DFT results

| Formula | Case | Theory | Remark | Electronic free energy relative to AcBbA BcCaB stacking with 3×10¹³ electrons per cm² [meV per unit cell] |
|---|---|---|---|---|
| bilayer of α-In2Se3-type In2S3 (fourfold side down) on α-In2Se3-type In2S3 (fourfold side up) midway between AcBbA BcCaB and AcBbA CaAbC stacking | notation starts at the bottom, capitals mark anions, charge added by symmetric dual gating, carriers thermalized at 300 K, structure kept fixed | r2SCAN+rVV10 | not checked against measurements | 19.96 |
| a bilayer of α-In2Se3 (fourfold side down) on α-In2Se3 (fourfold side up) midway between AcBbA BcCaB and AcBbA CaAbC stacking | sites lettered from the bottom, anions in capitals, doped by two symmetric gates, carriers at 300 K, atoms held fixed | rev-vdW-DF2 | not checked against measurements | 20.15 |